Computed values

crystal; symmetry; theory; volume per atom [Å3/atom]
Nb8Ti; #12; GGA-PBEsol; 17.3
GaIn; #65; PET-OMat-S (machine-learned potential); 23.3